Simulation summary

When a (001) slab of tetragonal calcium selenate (I41/a, #88) (11.6 Å film) is calculated with GGA-PBE, the ionization potential is 7.61 eV.
We ran GGA-PBEsol on a (10-10) slab of hexagonal trilithium bismuthide (P63/mmc, #194) (8.3 Å film) and found that its ionization potential is 3.63 eV. Experimentally, Li3Bi (Fm-3m) has an ionisation energy of 3.6 eV (photoemissive threshold).
We ran HSE06@PBE on a two-dimensional crystal of 4H-gallium monoselenide (3 layers) and found that its ionization potential is 5.70 eV. When GaSe (phase not stated) is measured, the ionisation energy is 5.4 eV.
When the (11-20) surface of GeSi5 (P3m1) (7.8 Å film, hydrogen-capped) is calculated with PW91, the ionization potential is 4.77 eV.